At the HSE06 level, SrLaFeSnO6 in Pc (remark: not the ground state) shows a calculated max. energy gap near EF of 3.262 eV, a calculated energy of the lowest unoccupied state relative to the highest occupied state of 3.262 eV and a maximum spin magnetic moment on a single atom of 4.179 Bohr magnetons. At the r²SCAN+SOC level, Sb substituting for Sn (site 1 of 4) in SrY2Sn9 in P4/mmm (1 in 18) shows an electronic density of states near the Fermi level (within about 0.4 eV) of 0.474 states/eV per atom. According to PBEsol, a neutral Zr-on-Zn antisite in MgZrRhZn in F-43m (32-atom cell, from the pure elements) has a defect formation energy of 0.8 eV. According to PBEsol, Ga substituting for Ni in a sheet of Sn2NiF6 (1 in 4) has a total magnetic moment per cell of 5 Bohr magnetons and a maximum spin magnetic moment on a single atom of 1.447 Bohr magnetons.